DFT results

Task: estimate the r²SCAN+rVV10 result for PtHf2S5 in P-1.
Answer: ΔH_f -1.44 eV atom⁻¹

Q: What does r²SCAN+U+rVV10 give for Y2BiNiO6 in P1?
A: The ΔH_f is -2.56 eV atom⁻¹.

Task: estimate the DFT-r2SCAN result for C2NbV in R-3m.
Answer: ΔH_f -0.54 eV atom⁻¹

Task: estimate the DFT-r2SCAN result for NbPO5 in C2/c.
Answer: ΔH_f -2.48 eV atom⁻¹

Q: What does r²SCAN+rVV10 give for AuInZn2 in Pmmn?
A: The ΔH_f is -0.14 eV atom⁻¹.

Task: estimate the DFT-r2SCAN result for SrVO3F in P4/nmm.
Answer: ΔH_f -3.00 eV atom⁻¹

Q: What does DFT-r2SCAN give for CoSi2Ta in P4/nmm?
A: The ΔH_f is -0.39 eV atom⁻¹.

Task: estimate the DFT-r2SCAN result for B2GaPt2 in P6_3/mmc.
Answer: ΔH_f -0.08 eV atom⁻¹

Task: estimate the DFT-r2SCAN result for NOsRe3 in Pmma.
Answer: ΔH_f -0.10 eV atom⁻¹

Task: estimate the DFT-r2SCAN result for Ge3In5 in P2_1/m.
Answer: ΔH_f 0.02 eV atom⁻¹

Task: estimate the DFT-r2SCAN result for AlFe3Ir2O9 in P6_3/mcm.
Answer: ΔH_f -1.50 eV atom⁻¹

Q: What does DFT-r2SCAN give for ordered Sn0.5Ge0.25Si0.25 in R3m?
A: The ΔH_f is 0.08 eV atom⁻¹.